Calculated properties

r²SCAN+rVV10 predicts that GaN with dual cation substitution by Mg (8.33%) and Ti (8.33%) in the layered-hexagonal (h-BN-type) phase, layers held planar (film constrained in plane to the (0001) net of the wurtzite phase, equibiaxial strain 0%, alloy modeled by one Ga40Mg4Ti4N48 SQS) has a mean Bader charge of Ga of 1.70 e, a mean Bader charge of Mg of 1.70 e, a mean Bader charge of Ti of 2.06 e and a mean Bader charge of N of -1.73 e.

optB88-vdW//rev-vdW-DF2 gives the reaction MoH2Cp2* → MoHCp2* + H* on Si-terminated Mo5Si3(110) (remark: the same calculation in rev-vdW-DF2 missed its lab check) an activation barrier from the adsorbed reactant of 0.22 eV and an energy of the transition state relative to the gas-phase reactant of -1.42 eV.

r²SCAN+rVV10 predicts that rhombohedral antimony(III) telluride in #166 (tetradymite structure, uniaxial tension along [2-1-10], other stresses relaxed) (remark: past the first instability in r2SCAN+rVV10) has a gap between the layers (at 7.5% tensile strain) of 2.813 Å, a gap between the layers (at 10% tensile strain) of 2.749 Å, a gap between the layers (at 12.5% tensile strain) of 2.652 Å, a gap between the layers (at 13.8% tensile strain) of 2.586 Å, a gap between the layers (at 15% tensile strain) of 2.532 Å and a gap between the layers (at 17.5% tensile strain) of 2.453 Å.

r²SCAN on HSE06 geometries predicts that the Ti–H complex (Ti_Hf–H_i) in polar orthorhombic hafnia in #29 (charge +2, spin 1/2, about C1 symmetry, nucleus: O with 3 Hf at 2.06 to 2.17 Å, 2.77 Å from the atom with the most spin) (remark: the electron may be partly the host's own; in a test radical the isotropic part was over 25% off the all-electron value) has an isotropic ¹⁷O hyperfine coupling a of -5.90 MHz and an axial ¹⁷O hyperfine coupling b (A∥ = a + 2b) of -5.79 MHz.

optB86b-vdW gives 6-layer WSe2 stacked AbA BcB CaC BcB AbA BcB from bottom to top (registry given bottom first, anions in caps) (remark: not checked against measurements; sensitive to the choice of valence shells) an interlayer binding energy (per interface) of 24.85 meV/Å².

r²SCAN molecular dynamics predicts that the recoil ejection of AlF from the surface of α-Al2O3(0001) slab with O exchanged for 2 F at a density of 7.3 per nm², starting from the clean surface (single trajectory, 8.51 eV kick to the whole AlF group along the outward normal (1 Al-O and 2 Al-F surface bonds, Al 0.88 Å below the topmost atom), 1.37 nm² cell at 0 K, fragment taken as the kicked atoms with the ligands they carried, less any lost on the way) has a force pulling the departing fragment back (at 8.84 fs) of 4.43 eV/Å, a force pulling the departing fragment back (at 19.64 fs) of 4.88 eV/Å, a force pulling the departing fragment back (at 33.35 fs) of 4.24 eV/Å, a force pulling the departing fragment back (at 54.24 fs) of -0.24 eV/Å, a force pulling the departing fragment back (at 77.17 fs) of 1.15 eV/Å and a force pulling the departing fragment back (at 112.55 fs) of -1.82 eV/Å.

hybrid DFT (HSE06) gives a regular As-As bond with added S near the interface of Al2O3 on As-terminated In0.5Ga0.5As(001) (1.2 Å into the In0.5Ga0.5As from interface 1, the upper As-terminated (001) face of In0.5Ga0.5As against Al2O3) (remark: one site in one model; one charge is only metastable; the passivant doesn't stay bonded at the defect; includes a wider rearrangement of the stack; this method missed its lab check) a transition level above valence band of In0.5Ga0.5As (+2/+1) of -0.27 eV, a transition level above valence band of In0.5Ga0.5As (0/-1) of 1.05 eV and a transition level above valence band of In0.5Ga0.5As (0/-2) of 0.86 eV.

PBEsol ΔSCF on r²SCAN+rVV10 geometries predicts that a C atom (bonded to O and 2 C; one of 3 alike) of intact adsorbed Ru(acac)3 on pristine Ru(0001) (adsorption density 0.63 nm⁻²) (remark: not checked against measurements; partly dissociated, with a bond stretched by over 18%) has a core-level C 1s binding-energy shift (relative to C bonded to 4 H in gaseous CH4, after adding the adsorbate-free surface's work function) of 0.31 eV.

rev-vdW-DF2 gives the loss of one H atom from adsorbed CHC(O)O to the Rh(100) surface, leaving CC(O)O* and H* (remark: not checked against measurements) a reaction energy (each species adsorbed separately) of 0.06 eV.

DFT (r2SCAN) predicts that the Al–Al complex (AlGe–AlGe) in alpha-quartz germania in #152 (most stable geometry for each charge state) (remark: the pair may not be bound; not checked against measurements) has a relaxation volume (charge -2, Fermi level at the valence band top) of 3.7 Å³, a relaxation volume (charge -2, Fermi level at the conduction band bottom) of -9.7 Å³, a slope of the formation energy with tensile biaxial strain in the (001) plane (charge -2, Fermi level at the valence band top) of -40 meV/%, a slope of the formation energy with tensile strain under uniaxial stress along [100] (charge -2, Fermi level at the valence band top, minimum over orientations) of -18 meV/% and a slope of the formation energy with tensile strain under uniaxial stress along [100] (charge -2, Fermi level at the valence band top, maximum over orientations) of -10 meV/%.

optB88-vdW//rev-vdW-DF2 predicts that the reaction Cu(hfac)* → Cu(CF3C(O)CC(CF3)O)* + H* on Al/Cu-terminated η2-CuAl(001) (axes b < c < a) (hfac: hexafluoroacetylacetonate) (remark: this method puts whole depositions too far uphill) has a reaction energy (each species adsorbed separately) of 0.96 eV.

PBEsol ΔSCF on r²SCAN+rVV10 geometries predicts that an O atom (in CH3O; bonded to C, and to Ti of the surface; accepting an H bond from O) of the adsorbed product of the step OH* + MeOH → OMe* + H2O on hydroxylated (001) surface of anatase TiO2 with 4.7 terminal OH groups per nm² (adsorption density 0.78 nm⁻²) (remark: the real surface's full reconstruction is left out; the product may have lower forms) has a core-level O 1s binding energy (from the vacuum level of the adsorbate-free surface, calibrated to one measured line) of 537.07 eV and a core-level O 1s binding-energy shift (relative to the substrate's own line) of 1.39 eV.

RPBE//r²SCAN+rVV10 gives the removal of one surface atom as SiF(g) on Si0.5Ge0.5(100)-(2×1), one H per dimer atom, with 0.8 H per nm² then replaced by F (1.23 nm² surface cell) (remark: not checked against measurements; an upper bound; one random arrangement of the alloy) a removal energy (at the easiest site found, with any ligands taken from the surface) of 4.57 eV.

r²SCAN ΔSCF on r²SCAN+rVV10 geometries gives an N atom (bonded to 2 C and Zr, and to Ta of the surface; N-C 1.47 Å, N-Zr 2.19 Å, N-surface Ta 2.31 Å) of intact adsorbed ZrCp(NMe2)3 on bare cubic TaN(100), distorted (coverage 0.65 per nm²) (remark: not checked against measurements; the thin slab distorts; the surface is metastable, as it has a lower form; the slab is probably too thin, so it may be 0.4 eV off) a core-level N 1s binding-energy shift (relative to N bonded to 2 C and Zr in gaseous ZrCp(NMe2)3, a mean over 3 such atoms, after adding the adsorbate-free surface's work function) of 0.14 eV, an initial-state part of the N 1s shift (relative to N bonded to 2 C and Zr in gaseous ZrCp(NMe2)3, a mean over 3 such atoms, after adding the adsorbate-free surface's work function) of 2.14 eV and a final-state (screening) part of the N 1s shift (relative to N bonded to 2 C and Zr in gaseous ZrCp(NMe2)3, a mean over 3 such atoms, after adding the adsorbate-free surface's work function) of -2.00 eV.

G0W0@ωB97X-D3(BJ)//ωB97X-D3(BJ) predicts that gaseous SiH(NiPr2) (name: (diisopropylamido)hydridosilicon) (remark: not checked against measurements) has a binding energy of occupied level 16 (counted from the highest, with levels of like energy grouped) of 20.1 eV, a binding energy of occupied level 17 (counted from the highest, with levels of like energy grouped) of 22.5 eV, a binding energy of occupied level 18 (counted from the highest, with levels of like energy grouped) of 23.6 eV, a binding energy of occupied level 19 (counted from the highest, with levels of like energy grouped) of 25.1 eV and a binding energy of occupied level 20 (counted from the highest, with levels of like energy grouped) of 27.9 eV.

rev-vdW-DF2//r²SCAN+rVV10 predicts that EtSH adsorbed on GaN(10-10), with one NH2 on each top Ga and one H on each top N (molecularly adsorbed at 1.01 per nm²) (remark: not checked against measurements) has an adsorption energy (negative if bound) of -0.44 eV.

r²SCAN+rVV10 predicts that the reaction Si-O + HCl → Si-Cl + H-O of one molecule with one Si-O bond in densified non-crystalline SiO2 (in the cleavage product of an individual 1.64 Å Si–O bond chosen for a low-lying transition state, target Si bearing 4 O, departing O shared by 2 Si, bridging angle 133°) (remark: the glass is a bond-switching model) has a Bader charge of the attacked Si of 3.18 e, a Bader charge of the leaving O of -1.49 e, a Bader charge of the molecule's Cl of -0.74 e and a Bader charge of the transferred H of 0.68 e.

HSE06 on r²SCAN geometries predicts that an H atom (neighbours In at 1.89 Å (which has 5 O), In at 1.92 Å (5 O); nearest O at 2.37 and 2.51 Å) at an O vacancy with one H 3.6 Å away (charge 0; as H on metal; the missing O was bonded to 4 In; the metals nearest to the vacant site are In at 2.0 Å, In at 2.2 Å, In at 2.4 Å, In at 2.5 Å and In at 3.5 Å) in indium zinc oxide (amorphous, 5 In per 1 Zn) (remark: a learned potential made the glass; it may ionize in a larger cell; this form is never the stable one in HSE06) has a net s spin on the atom (in its PAW sphere) of 0.004 electrons.

DFT (r2SCAN) gives the W–H complex (W_Hf–H_i) in ordered Hf0.5Zr0.5O2 in #7 (total magnetic moment 2 μB for q = -1 and 1 μB for q = -2, metastable configuration at q = -2) (remark: this method missed its lab check) a transition level above valence band (-1/-2) of 3.93 eV and a transition level below conduction band (-1/-2) of 0.54 eV.

DFT (PBEsol) gives a (100) superlattice of anatase TiO2 and HfO2 (2 and 2 cation planes in turn, stress-free, space group P2/c) (remark: not checked against measurements; functionals give different space groups) a lowest zone-center optical phonon (48-atom cell, no LO-TO splitting) of 29 cm-1 and a highest zone-center optical phonon (48-atom cell, no LO-TO splitting) of 852 cm-1.

DD-PBE0 on HSE06 geometries predicts that the C–Ti complex (CSi–TiSi) in β-silicon nitride (charge +1, spin 1/2, about C1 symmetry, nucleus: N with 3 Si at 1.74 to 1.75 Å, 2.81 Å from the atom with the most spin) has an isotropic ¹⁴N hyperfine coupling a of 5.51 MHz, an axial ¹⁴N hyperfine coupling b (A∥ = a + 2b) of 3.41 MHz, a quadrupole coupling eQVzz/h of ¹⁴N of -1.93 MHz and a net spin on the atom (in its Voronoi cell) of 0.058 electrons.

LAK + Landauer transport gives Cl at the Σ3 (112)[1-10] symmetric tilt grain boundary (coherent twin) in bcc W (substituting for W, 2.71 solute atoms per nm²) (remark: the same calculation in r2SCAN missed its lab check on pure metals' clean boundaries; may not be converged) a specific resistance added to the clean boundary's of 0.61 fΩ m², a specific resistance of 1.71 fΩ m², a mean electron reflection probability of 55.6 % and a Landauer conductance per area of 0.3248 ×10¹⁵ S/m².

r²SCAN on HSE06 geometries predicts that the B–P complex (BSi–PSi) in sinoite (disilicon dinitride oxide) (charge +1, spin 1/2, about C1 symmetry, nucleus: O with 2 Si at 1.61 to 1.65 Å, 2.69 Å from the atom with the most spin) (remark: not fully relaxed; in a test radical the isotropic part was over 25% off the all-electron value) has an isotropic ¹⁷O hyperfine coupling a of -12.3 MHz and an axial ¹⁷O hyperfine coupling b (A∥ = a + 2b) of -4.88 MHz.

ωB97M-V/SMD//B3LYP-D4 gives the aqueous reaction H2O2 + GeF3(NH2) → NH3 + GeF3(OOH) (undissociated molecules at 1 mol/L in pure water, no explicit solvent) (remark: checked against only a few measurements) a Gibbs energy of reaction at 25 °C of 33.2 kJ/mol and an electronic energy of reaction of 30.7 kJ/mol.